First-principles data

When CaCdO₂ in P4/mmm (biaxially strained by +1.2% in the (001) plane) is calculated with PBE, the strain perpendicular to the (001) plane is -0.871 %.